First-principles data

NaMg<sub>4</sub> in I4/mmm, No. 139 | DFT-r2SCAN | magnetic moment per atom: 0.00 μB/atom